First-principles data

Task: estimate the ωB97M-V//r2SCAN+rVV10 result for the reaction O-Hf(NEtMe)3* → O-HfH(NEtMe)2* + MeN=CHMe (β-hydride elimination; following O-H* + Hf(NEtMe)4 → O-Hf(NEtMe)3* + HNEtMe; the grafted Hf is bonded to two O of the surface) on hydroxylated monoclinic HfO2(-111) with 2.3×10¹⁴ cm⁻² terminal and 2.3×10¹⁴ cm⁻² bridging OH groups (in-plane supercell area 1.31 nm²) (remark: not checked against measurements).
Answer: activation barrier 2.05 eV, reverse barrier (from the adsorbed products) 0.37 eV and overall barrier (largest rise from any state to a later one, desorption included) 2.17 eV